SrZnGa2Al (space group I-4m2, no. 119) was studied in DFT-r2SCAN, where its plasma frequency equals 4.90 eV, its rms Fermi velocity equals 8.95 ×10⁵ m/s, its resistivity times mean free path equals 19.3 ×10⁻¹⁶ Ω m², its lowest plasma frequency equals 3.30 eV, its highest plasma frequency equals 5.54 eV and its resistivity times mean free path along best axis equals 15.6 ×10⁻¹⁶ Ω m².
Ho3ScO6 (space group R-3) was studied in r2SCAN shifted to the HSE06 gap, where its refractive index at long wavelengths equals 1.91, its electronic permittivity equals 3.66, its refractive index at 589 nm equals 1.94, its birefringence at long wavelengths equals 0.007, its birefringence at 589 nm equals 0.007 and its Abbe number equals 46.